r2SCAN+rVV10 run on bare m-ZrO2(-111) surface, surface Zr atom (bonded to 6 O, and to C of the adsorbate; 1.1 Å below the adsorbate-free surface's top heavy atom) beside intact adsorbed CO, adsorbate coverage of 0.75 per nm² finished: minimum Zr–O bond length = 2.06 Å, maximum bond distance r_max(Zr–O) = 2.28 Å, distance from surface Zr to the bonded C atom of the adsorbate = 2.56 Å